Calculated properties

With N12, we obtain for Co6 Cr1 Y1 (space group P4/mmm) (remark: doubtful: it includes the strain energy of another functional's geometry) an energy of formation of 0.07 eV/atom.
With GGA-PBEsol, we obtain for Co3AlNi4 (space group P2/m) a density of states within about 0.2 eV of the Fermi level of 1.186 states/eV per atom, a spin polarisation near the Fermi level of -66.17 % and a largest spin moment on one atom of 1.468 μB.
Calculations on rock-salt indium(III) phosphide (space group Fm-3m) with r²SCAN yield a bulk modulus of 85 GPa. In experiments on it, the bulk modulus is 130 GPa (6-coordinate, high-pressure phase).
With rev-vdW-DF2, we obtain for Se4 Te2 Ti1 V2 (space group P-6m2) a net moment of 0.19 μB/atom.
Calculations on Ga1 Ru1 U1 (space group P-62m) (+1.5% strain applied along the [0001] axis) with PET-OMat-S (machine-learned potential) yield an energy relative to the unstrained cell of 1.578 meV/atom and a uniaxial stress, positive in tension of 1.891 GPa.
With PET-OMat-S (machine-learned potential), we obtain for Cr5 Fe3 Mn3 Si5 (space group R3m) ((0001)-plane biaxial strain: +3%) an energy relative to the unstrained cell of 21.17 meV/atom and a mean in-plane stress, positive in tension of 9.519 GPa.
With r²SCAN, we obtain for InGa3Al4As8 (space group C2) (at 3 GPa) a theoretical band gap of 1.36 eV.
With GGA-PBEsol, we obtain for Cu4AlInS6 (space group Cm) (-2% uniaxial strain along [001]) a density of states within about 0.4 eV of the Fermi level of 0.487 states/eV per atom, an energy relative to the unstrained cell of 1.724 meV/atom and a uniaxial stress, positive in tension of -1.454 GPa.
With PBEsol+DMFT, we obtain for O8 Ti1 Zr3 (space group P-43m) (under an applied pressure of 7.5 GPa) a theoretical band gap of 4.90 eV.
Calculations on 2H-tungsten telluride (-1.5% strain applied along the [11-20] axis) with rev-vdW-DF2 (remark: doubtful) yield an onset of strong absorption (10 per μm) of 1.371 eV.
With PET-OMat-S (machine-learned potential), we obtain for Cu3 Na1 Se2 (space group R-3m) (remark: without LO-TO splitting) a top optical phonon of 201 cm-1.
With vdW-DF-cx, we obtain for Cs4 Ir1 S4 (space group C2/m) (remark: not the ground state) a largest spin moment on one atom of 1.084 μB.
With r²SCANh, we obtain for CrF6 (space group R-3) (+1.5% biaxial strain in the (11-20) plane) a theoretical smallest direct gap of 2.777 eV.
Calculations on KYO2 (space group P63/mmc) (at 10 GPa) with r²SCAN yield an elastic constant C33 of 203.0 GPa, an elastic constant C44 of 53.11 GPa, a Poisson's ratio (Hill average) of 0.283, a longitudinal speed of sound in a polycrystal of 6.971 km/s, a transverse speed of sound in a polycrystal of 3.832 km/s and an elastic Debye temperature of 520.2 K.
With r²SCAN, we obtain for Ga2Si2S7 (space group C2/m) a mean distance from the S site to its first shell of neighbours of 2.144 Å.
Calculations on LaZnAl2Ge (space group I4mm) with r²SCAN+D3(BJ) (remark: doubtful: it includes the strain energy of another functional's geometry) yield an energy of formation of -0.51 eV/atom.